{"formula": "CaTaAs2 (calcium tantalum arsenide)", "sg": "R-3m, no. 166", "case": "P_As, substituted fraction x = 1/14", "xc": "r²SCAN-L", "remark": "doubtful: it includes the strain energy of another functional's geometry", "substitution energy E_sub [eV]": -0.42}